DFT (r2SCAN) run on NiPtOCl₂ (C2/c, monoclinic) finished: mean distance from the Ni site to its 2 nearest neighbours = 1.883 Å
DFT (r2SCAN) run on CuNiCo₂O₄ (P2/m, monoclinic) finished: mean distance from the Ni site to its 2 nearest neighbours = 1.819 Å
DFT (r2SCAN) run on Zr₄NiPdP₂ (Pm, monoclinic) finished: mean distance from the Ni site to its 2 nearest neighbours = 2.325 Å